{"formula": "trigonal Ag₂TeI₆", "sg": "P3̄1m, No. 162", "case": "nanosheet, 4-layer", "xc": "PBEsol+D3", "electron affinity [eV]": 4.50}
{"formula": "triclinic PtTeCl₂", "sg": "P1̄, No. 2", "case": "nanosheet, 2-layer", "xc": "r²SCAN", "electron affinity [eV]": 5.53}